Computed values

compound, case, method, remark, result
wurtzite gallium nitride, "complex formed by F incorporated on the N sublattice and Li incorporated on the Ga sublattice (F(N)–Li(Ga)), charge +1, spin 1/2, about Cs symmetry, nucleus: Li with 3 N at 1.92 to 2.37 Å and 1 F at 2.07 Å, part of the defect, 2.37 Å from the atom with the most spin", HSE06 hybrid DFT, -, site-projected net spin of p character (PAW sphere) 0.002 electrons
HF-induced cleavage of the Si-C bond of SiF3-CH2Cl in water (cluster model of an as-deposited or plasma-treated low-k film), "3 additional explicit water molecules, 1 M etchant, associative mechanism", DLPNO-CCSD(T)/CBS//B3LYP-D4 plus ωB97M-V/SMD solvation, this method missed its lab check, "ΔG‡ at 25 °C (maximum rise in G from the reactants or any prior minimum) 139.9 kJ mol⁻¹; log₁₀(k_TST/s⁻¹) per bond (25 °C, [etchant] = 1 M) -11.7"
amorphous Ga-Zn mixed oxide with a molar Ga-to-Zn ratio of 1:1, "O atom (neighbours Ga at 1.87 Å (which has 4 O), Zn at 1.97 Å (4 O), Zn at 2.05 Å (4 O), Zn at 2.07 Å (4 O)), pristine structure from quench run 7", LAK ΔSCF on r²SCAN geometries, not checked against measurements; a learned potential made the glass, O 1s BE shift vs. mean O BE of the defect-free film 0.26 eV
the aqueous cleavage of the Si-N bond of Si(OH)2F-NHSiH3 (a cluster model of silicon nitride) by H2PO4⁻, "3 further explicit waters, etchant at 1 mol/L, associative path", LC-ωPBE-D3(BJ)/SMD//B3LYP-D4, this method missed its lab check, ΔG(separated reactants → product complex) at 25 °C -26.7 kJ mol⁻¹
fluorinated monoclinic HfO2(-111) with a surface F density of 18.3 × 10¹⁴ cm⁻², "Ta atom (bonded to 5 Cl, and to F of the surface) of intact adsorbed TaCl5, surface coverage 0.76 nm⁻²", r²SCAN ΔSCF on r²SCAN+rVV10 geometries, "not checked against measurements; the surface is metastable, as it has a lower form; partly dissociated, with a bond stretched by over 18%; a bond of the surface opens; less sure for a transition metal in a compound", "Ta 4f7/2 binding energy shift relative to Ta bonded to 5 Cl in gas-phase TaCl5 0.50 eV; Ta 4f7/2 BE shift, initial-state part (reference: Ta bonded to 5 Cl in gas-phase TaCl5) 1.34 eV; final-state contribution to the Ta 4f7/2 core-level shift relative to Ta bonded to 5 Cl in gas-phase TaCl5 -0.84 eV"
amorphous In-Ga mixed oxide with a molar In-to-Ga ratio of 1:2, "O atom (bonded to 3 Ga at 1.83 to 2.25 Å), pristine structure from quench run 3", HSE06 on r²SCAN geometries, such values missed their lab check; a learned potential made the glass, electric quadrupole coupling constant C_Q of the O-17 nucleus 5.29 MHz
rock-salt magnesium oxide, "Hg incorporated on the Mg sublattice (Hg(Mg)), charge +1, spin 1/2, about D4h symmetry, nucleus: Mg with 6 O at 2.05 to 2.10 Å, 4.26 Å from the atom with the most spin, mean of 4 alike", HSE06 hybrid DFT, the isotropic part lacks core polarization, isotropic HFCC of magnesium-25 -0.77 MHz; anisotropic ²⁵Mg hyperfine coupling constant b (A∥ = a + 2b) -0.47 MHz
hydroxylated alpha-Al2O3 (0001) carrying 15.3 × 10¹⁴ bridging OH/cm², "band of the O-H stretch of hydrogen-bonded OH bonded to two Al and Ru (one mode per cell) at the reacting site after the step Ru(dmbd)(CO)3 → Ru(dmbd)(CO)2* + CO (dmbd = 2,3-dimethylbutadiene), supercell cross-section 1.4 nm²", GGA-PBEsol, the product may have lower forms, bond length averaged over the stretching bonds 0.999 Å